At the DFT-r2SCAN level, YSc3Sb3Te (Amm2, No. 38) shows a density of 5.586 g/cm³, a mean distance to the nearest neighbour of 2.937 Å, a lattice constant a of 4.220 Å, a lattice constant b of 11.96 Å, a lattice constant c of 8.443 Å and a mean distance from Sc to its 6 nearest neighbours of 2.968 Å.

According to DFT-r2SCAN, Hf2NbB6 (P6/mmm, No. 191) has a density of 9.861 g/cm³, a mean distance to the nearest neighbour of 2.026 Å, a lattice constant a of 5.405 Å, a lattice constant c of 3.426 Å and a mean distance from Hf to its 12 nearest neighbours of 2.488 Å.